Calculated properties

Within RPBE//r2SCAN+rVV10, the reaction 1/2 H2(g) → H(surface) on InGaZnO4 (amorphous, initially clean) + 15.5 H(ads) per nm² (surface area of 1.16 nm² per cell) (remark: not checked against measurements; a rebuilt layer, which a real surface needn't reach; electrons probably enter the slab's conduction band, so it's sensitive to the cell and method; one patch of a glass that a learned potential made) is found to have a mean reaction energy (from zero up to this coverage) of -0.21 eV and a mean reaction energy (from 12.0 per nm² up to this coverage) of 0.08 eV. Within RPBE//r2SCAN+rVV10, the reaction H2S(g) → S(surface) + H2(g) on S-covered RuAl(110) at a coverage of 12.0 S atoms/nm², starting from the clean surface (surface area of 1.00 nm² per cell) (remark: r2SCAN+rVV10 missed its lab check; a rebuilt layer, which a real surface needn't reach; r2SCAN+rVV10's magnetism here may be an artefact) is found to have a mean reaction energy (from zero up to this coverage) of -0.91 eV. The reaction OH(surface) + 1/2 F2(g) → F(surface) + 1/2 O2(g) + 1/2 H2(g) on GaN(0001) having three Ga–OH and one Ga–H2O per four top-layer Ga atoms, with 8.6 Ga–OH per nm² then converted to Ga–F (surface area of 1.05 nm² per cell) was studied in RPBE//r2SCAN+rVV10 (remark: not checked against measurements; the polar slab has an unscreened field; the starting surface has a lower form), where its mean reaction energy (from zero up to this coverage) equals -0.64 eV. The reaction F(g) → F(surface) on silicon (100) surface, initially bare with p(2×2) buckled dimers, with 16.9 × 10¹⁴ F atoms/cm² adsorbed (surface area of 1.18 nm² per cell) was studied in RPBE//r2SCAN+rVV10 (remark: r2SCAN+rVV10 missed its lab check on metals; a rebuilt layer, which a real surface needn't reach), where its mean reaction energy (from zero up to this coverage) equals -4.91 eV. Within rev-vdW-DF2//r2SCAN+rVV10, the reaction O(surface) + H2S(g) → S(surface) + H2O(g) on rearranged form of bare monoclinic HfO2(001), after replacing 8.5 O per nm² by S (surface area of 1.05 nm² per cell) (remark: not checked against measurements; a rebuilt layer, which a real surface needn't reach) is found to have a mean reaction energy (from zero up to this coverage) of 0.25 eV and a mean reaction energy (from 5.7 per nm² up to this coverage) of 0.79 eV. The reaction H(g) → H(surface) on Ru(0001) + 7.9 H/nm² (adsorbed on the bare surface) (surface area of 0.76 nm² per cell) was studied in r2SCAN+rVV10 (remark: this method missed its lab check), where its mean reaction energy (from zero up to this coverage) equals -3.02 eV. The reaction S(g) → S(surface) on Cu(111) + 9.1 S/nm² (adsorbed on the bare surface) (surface area of 0.66 nm² per cell) was studied in r2SCAN+rVV10 (remark: this method missed its lab check; a rebuilt layer, which a real surface needn't reach), where its mean reaction energy (from zero up to this coverage) equals -4.28 eV. Within rev-vdW-DF2//r2SCAN+rVV10, the reaction HBr(g) → Br(surface) + 1/2 H2(g) on Br-adsorbed NiSi(010) (7.1 atoms/nm² on the bare surface, Pnma setting with b shortest) (surface area of 1.13 nm² per cell) (remark: not checked against measurements; a rebuilt layer, which a real surface needn't reach; the starting surface has a lower form) is found to have a mean reaction energy (from zero up to this coverage) of -1.24 eV. Within rev-vdW-DF2//r2SCAN+rVV10, the reaction H2O(g) → O(surface) + H2(g) on monolayer MoS2 with 8.6 O per nm² adsorbed (surface area of 1.40 nm² per cell) (remark: not checked against measurements; a rebuilt layer, which a real surface needn't reach) is found to have a mean reaction energy (from zero up to this coverage) of 1.25 eV. The reaction S(g) → S(surface) on initially bare NiAl(110), after adsorbing 13.0 S per nm² (0.92 nm² cell) was studied in rev-vdW-DF2//r2SCAN+rVV10 (remark: r2SCAN+rVV10 missed its lab check; a rebuilt layer, which a real surface needn't reach), where its mean reaction energy (from zero up to this coverage) equals -4.35 eV. The reaction O(surface) + H2S(g) → S(surface) + H2O(g) on initially bare monoclinic ZrO2(-111), after replacing 0.8 O per nm² by S (1.33 nm² cell) was studied in HSE06//r2SCAN+rVV10 (remark: not checked against measurements), where its mean reaction energy (from zero up to this coverage) equals -0.55 eV. The reaction Cl(g) → Cl(surface) on Cl-covered InP(110) at a coverage of 1.4 Cl atoms/nm², starting from the clean surface (surface area of 1.47 nm² per cell) was studied in r2SCAN+rVV10 (remark: this method missed its lab check on metals), where its mean reaction energy (from zero up to this coverage) equals -3.01 eV. The reaction O(surface) + Cl2(g) → 2 Cl(surface) + 1/2 O2(g) on (0001)-oriented α-phase Al2O3 (initially adsorbate-free) with 2 Cl substituted per O removed, at 2.9 O removed per nm² (surface area of 1.37 nm² per cell) was studied in RPBE//r2SCAN+rVV10 (remark: not checked against measurements), where its mean reaction energy (from zero up to this coverage) equals -0.87 eV. Within HSE06//r2SCAN+rVV10, the reaction OH(surface) + 1/2 Cl2(g) → Cl(surface) + 1/2 O2(g) + 1/2 H2(g) on wurtzite ZnO(0001), hydroxylated at 5.6 bridging OH per nm², with Cl substituted for 3.7 OH per nm² (surface area of 1.08 nm² per cell) (remark: not checked against measurements; the polar slab has an unscreened field) is found to have a mean reaction energy (from zero up to this coverage) of 0.56 eV. Within rev-vdW-DF2//r2SCAN+rVV10, the reaction 1/2 F2(g) → F(surface) on Al(111) + 29.0 F/nm² (adsorbed on the bare surface) (surface area of 0.83 nm² per cell) (remark: r2SCAN+rVV10 missed its lab check; a rebuilt layer, which a real surface needn't reach) is found to have a mean reaction energy (from zero up to this coverage) of -4.68 eV and a mean reaction energy (from 21.8 per nm² up to this coverage) of -5.03 eV. Within r2SCAN+rVV10, the reaction Cl(g) → Cl(surface) on initially bare Ni(111), after adsorbing 6.4 Cl per nm² (0.62 nm² cell) (remark: this method missed its lab check) is found to have a mean reaction energy (from zero up to this coverage) of -3.87 eV. Within r2SCAN+rVV10, the reaction HCl(g) → HCl(surface, split or whole) on originally adsorbate-free (101) facet of anatase TiO2 after an uptake of 0.9 HCl per nm² (surface area of 1.16 nm² per cell) (remark: not checked against measurements) is found to have a mean reaction energy (from zero up to this coverage) of -1.08 eV. Within HSE06//r2SCAN+rVV10, the reaction OH(surface) + 1/2 Cl2(g) → Cl(surface) + 1/2 O2(g) + 1/2 H2(g) on restructured, hydroxylated h-La2O3(0001) surface bearing OH, after OH-to-Cl exchange at 2.5 sites per nm² (surface area of 1.20 nm² per cell) (remark: not checked against measurements) is found to have a mean reaction energy (from zero up to this coverage) of 0.56 eV. Within rev-vdW-DF2//r2SCAN+rVV10, the reaction Br(g) → Br(surface) on Mo(110) + 4.8 Br/nm² (adsorbed on the bare surface) (surface area of 0.84 nm² per cell) (remark: r2SCAN+rVV10 missed its lab check) is found to have a mean reaction energy (from zero up to this coverage) of -4.06 eV. Within HSE06//r2SCAN+rVV10, the reaction HF(g) → HF(surface, split or whole) on hydroxylated MgO (111) facet (initially 13.1 bridging OH/nm²) at a surface uptake of 2.2 HF/nm² (surface area of 0.92 nm² per cell) (remark: not checked against measurements; a rebuilt layer, which a real surface needn't reach) is found to have a mean reaction energy (from zero up to this coverage) of -1.39 eV and a mean reaction energy (from 1.1 per nm² up to this coverage) of -1.37 eV. Within RPBE//r2SCAN+rVV10, the reaction H(g) → H(surface) on initially bare Ir(100), after adsorbing 27.2 H per nm² (1.18 nm² cell) (remark: r2SCAN+rVV10 missed its lab check) is found to have a mean reaction energy (from zero up to this coverage) of -2.59 eV. Within rev-vdW-DF2//r2SCAN+rVV10, the reaction N(surface) + 3 HF(g) → 3 F(surface) + NH3(g) on initially bare β-Si3N4(10-10), after replacing 1.5 N per nm² by 3 F each (1.32 nm² cell) (remark: not checked against measurements; a rebuilt layer, which a real surface needn't reach) is found to have a mean reaction energy (from zero up to this coverage) of -7.27 eV and a mean reaction energy (from 0.8 per nm² up to this coverage) of -5.98 eV. Within rev-vdW-DF2//r2SCAN+rVV10, the reaction HCl(g) → HCl(surface, split or whole) on HCl-covered rutile SnO2(110) (4.7 HCl/nm², initially bare) (surface area of 1.29 nm² per cell) (remark: not checked against measurements; sensitive to the slab's thickness) is found to have a mean reaction energy (from zero up to this coverage) of -1.83 eV and a mean reaction energy (from 3.1 per nm² up to this coverage) of -1.48 eV. The reaction N(surface) + 1/2 O2(g) → O(surface) + 1/2 N2(g) on initially bare TiN(100) after substitution of 8.4 N/nm² by O (surface area of 0.71 nm² per cell) was studied in rev-vdW-DF2//r2SCAN+rVV10 (remark: not checked against measurements), where its mean reaction energy (from zero up to this coverage) equals -1.86 eV.